Simulation summary

MgPb$_{4}$Se$_{5}$ in C2/m, (100) face, t$_{film}$ = 12.2 Å / HSE06 hybrid DFT / theoretical smallest direct gap 1.564 eV